reaction [Cu(H2O)6]²⁺ + C3H5NO2S²⁻ ⇌ [Cu(C3H5NO2S)(H2O)3] + 3 H2O in aqueous solution, ligand, in any protonation state: L-cysteinate by r²SCAN-D4/SMD//B3LYP-D4 with no outer waters (remark: the same calculation in ωB97M-V/SMD missed its lab check; the method's mean absolute error on like measurements is 8.8 log units) => log10 of the association constant at 25 °C 37.7